DFT results

bare Cu(100), surface Cu atom (bonded to 8 Cu, and to O of the adsorbate; 0.1 Å above the adsorbate-free surface's top heavy atom; one of 3 alike) beside reacted MoO2Cl2 (split into ClMoO2 (on Cu) and Cl (on Cu)), coverage 0.99 per nm²
functional: r2SCAN+rVV10
remark: other products may be lower
minimum Cu–Cu bond length: 2.47 angstrom
longest Cu-Cu bond distance: 2.59 angstrom
Cu(surface)-O(adsorbate) bond distance: 2.06 angstrom